DFT-r2SCAN gives Ba substituting for Th in ThOs2B2 (Fddd) (1 in 6) a density of states N(E) averaged over approximately EF ± 0.4 eV of 0.298 states/eV per atom. DFT-PBE predicts that a neutral Co vacancy (site 1 of 2) in CaZrCo4Si4 (C2/m) (supercell size: 30 atoms) has a density of states N(E) averaged over approximately EF ± 0.4 eV of 0.577 states/eV per atom. DFT-PBEsol gives a neutral N vacancy in titanium nitride (I4/mmm) ((001)-oriented, in-plane biaxial strain of +0.75%, supercell size 54 atoms) a density of states N(E) averaged over approximately EF ± 0.4 eV of 0.425 states/eV per atom. DFT-PBEsol gives a neutral Co antisite on the Fe site in FeCo3 (P4/mmm) (supercell size: 32 atoms) a density of states N(E) averaged over approximately EF ± 0.4 eV of 1.151 states/eV per atom, a spin polarisation in the vicinity of the Fermi level of -44.24 %, a net μ_spin per cell of 57.33 Bohr magnetons and a max. atomic spin moment ms of 2.482 Bohr magnetons. DFT-PBEsol gives ZrTiPd2Si4 (Pm) a density of states N(E) averaged over approximately EF ± 0.4 eV of 0.451 states/eV per atom. PBE+D3(BJ) predicts that I substituting for Se (site 1 of 4) in Mo3NbS4Se4 (P3m1) (1 in 12) has a density of states N(E) averaged over approximately EF ± 0.4 eV of 0.272 states/eV per atom. optB86b-vdW gives CoNiAl2 (Fm-3m) a density of states N(E) averaged over approximately EF ± 0.4 eV of 0.595 states/eV per atom, a spin polarisation in the vicinity of the Fermi level of -8.03 % and a max. atomic spin moment ms of 0.454 Bohr magnetons. DFT (LDA) predicts that YFeNi2Pt2 (Amm2) has a density of states N(E) averaged over approximately EF ± 0.4 eV of 1.054 states/eV per atom, a spin polarisation in the vicinity of the Fermi level of -26.96 % and a max. atomic spin moment ms of 2.438 Bohr magnetons.